First-principles data

Within r2SCAN+D3(BJ)-ATM, the point defect V(S)^{×} (site 5 of 8) in trigonal Hf2 S8 Ti1 Zr1 (P3m1) (36-atom cell, chemical potentials of the pure elements) is found to have a formation energy of 4.43 eV.